Calculated properties

amorphous Na2Si2O5, reaction Si-O + HF → Si-F + H-O of one molecule with one Si-O bond, at one 1.57 Å bond picked for a low transition state, with the attacked Si bonded to 4 O, and the leaving O to 1 Si and 3 Na at angles of 99°, 101° and 116° to the bond; r²SCAN+rVV10 (remark: this method missed its lab check on reaction energies; a learned potential made the glass; other bonds change too; the search is unsure in glasses with a metal; the molecule falls apart with no barrier; the attacked bond doesn't fully break); ΔE_r with respect to the isolated gas molecule and the empty glass host (exothermic if < 0): -1.00 eV
reaction Hf(N(CH3)2)3(NH3)* → Hf(HN(CH3)2)(N(CH3)2)2(NH2)* on Hf/N-terminated HfN(100); optB88-vdW//rev-vdW-DF2 (remark: this method puts whole depositions too far uphill); reaction energy for separately adsorbed reactants and products: -0.70 eV
reaction Co(Me-amd)2* + H* → Co(Me-amd)* + HMe-amd* on Co/Si-terminated CoSi2(110), HMe-amd: N,N'-dimethylacetamidine, Me-amd: N,N'-dimethylacetamidinate; rev-vdW-DF2 (remark: this method puts whole depositions too far uphill); reaction energy for separately adsorbed reactants and products: -2.24 eV
NH2* → NH* + H* on Rh(211) at a NH precoverage of 9.4 nm⁻², 1.07 nm² surface supercell; r²SCAN+rVV10//rev-vdW-DF2 (remark: not checked against measurements; the slab's lower magnetic state isn't used); reaction energy for separately adsorbed reactants and products: 0.86 eV
otherwise bare InP(110), reaction AsH2* + H* → AsH* + H2(g) (elimination from an adsorbed fragment; the group's H leaves with the other site's H, and its As atom bonds to that site) at two bonded surface atoms (In-AsH2 and P-H), surface cell area 1.47 nm²; HSE06-D3(BJ)//r²SCAN+rVV10 (remark: not checked against measurements; the surface rearranged as it relaxed); overall reaction energy, products separated: 1.07 eV; E_rxn, adsorbed final state, no desorption: 1.01 eV; energy needed to release the adsorbed product into the gas phase: 0.06 eV
the reaction Al(N(CH3)2)2Cl* → Al(N(CH3)2)2* + Cl* on Al-terminated Ni2Al3(10-11); RPBE//rev-vdW-DF2 (remark: this method puts whole depositions too far uphill); reaction energy for separately adsorbed reactants and products: 0.30 eV
amorphous-phase ZnSnO3, reaction Zn-O + H2O → Zn-OH + H-O of one molecule with one Zn-O bond, at one 2.01 Å bond chosen for a low-lying TS, where the attacked Zn has 4 O neighbors and the leaving O has 2 Sn and 1 Zn, at 98° and 132° to the bond; r²SCAN+rVV10 (remark: this method missed its lab check on reaction energies; a learned potential made the glass; other bonds change too; the search is unsure in glasses with a metal; includes a lasting rearrangement of the glass); ΔE_r with respect to the isolated gas molecule and the empty glass host (exothermic if < 0): -0.29 eV
reaction Ni(EtCp)2* + H* → Ni(EtCp)* + EtCpH* on Ni(111), EtCpH: 1-ethylcyclopentadiene; r²SCAN+rVV10//rev-vdW-DF2 (remark: this method puts whole depositions too far uphill); reaction energy for separately adsorbed reactants and products: -1.09 eV
hydroxylated α-Al2O3(1-102) with 4.1 terminal and 4.1 bridging OH per nm², etch step HBr(g) → Br (on 1 Al) + H (on 1 O) (HBr splitting its H-Br bond, starting over Al and O), 1.22 nm² supercell; HSE06-D3(BJ)//r²SCAN+rVV10 (remark: not checked against measurements); E(product) − E(separated reactants): -1.84 eV
the reaction AlI2* → AlI* + I* on Al-terminated NiAl(100); optB88-vdW//rev-vdW-DF2 (remark: this method puts whole depositions too far uphill; an adsorbate has partly split); reaction energy for separately adsorbed reactants and products: -0.54 eV
Ir(CH2CHCH)(ads) → Ir(ads) + CH2CHCH(ads) on Ir(100); RPBE//rev-vdW-DF2 (remark: this method puts whole depositions too far uphill); reaction energy for separately adsorbed reactants and products: 0.08 eV
P-doped amorphous SiO2 (PSG) with eight Si atoms for every P atom (simulation cell Si32P4O74), reaction P=O + HCl → P(Cl)-OH of one molecule with one P=O bond, for a typical P=O bond of 1.45 Å, d(P–O) = 1.45, 1.55, 1.55, 1.59 Å at the attacked P, doubly bonded O coordinated to 1 P; r²SCAN+rVV10 (remark: this method missed its lab check on reaction energies; the glass is a bond-switching model); ΔE_r with respect to the isolated gas molecule and the empty glass host (exothermic if < 0): 0.91 eV
amorphous La2Si2O7, reaction Si-O + CH3OH → Si-OCH3 + H-O of one molecule with one Si-O bond, lowest found in a search over such bonds; r²SCAN on r²SCAN+rVV10 geometries (remark: the same calculation in r2SCAN+rVV10 missed its lab check on reaction energies; a learned potential made the glass; the search is unsure in glasses with a metal; includes a lasting rearrangement of the glass); ΔE_r with respect to the isolated gas molecule and the empty glass host (exothermic if < 0): -0.34 eV
Al(CH3CH(CH2)CH3)3Br* + TaBr4* → Al(CH3CH(CH2)CH3)2Br* + Ta(CH3CH(CH2)CH3)Br4* on the Al-terminated Al3Ta(110) surface; rev-vdW-DF2 (remark: this method puts whole depositions too far uphill); reaction energy for separately adsorbed reactants and products: 0.63 eV
surface step AlH(CH3)2Cl* + TiCl3* → Ti(CH3)Cl3* + AlH(CH3)Cl* on the aluminum-terminated (110) face of Al3Ti; optB88-vdW//rev-vdW-DF2 (remark: this method puts whole depositions too far uphill); reaction energy for separately adsorbed reactants and products: -0.45 eV
Al(CH3)3 + RuCl4 → Al(CH3)3Cl + RuCl3 reaction with all species adsorbed on Al/Ru-terminated RuAl(110); r²SCAN+rVV10//rev-vdW-DF2 (remark: this method puts whole depositions too far uphill; the slab's lower magnetic state isn't used); reaction energy for separately adsorbed reactants and products: 1.35 eV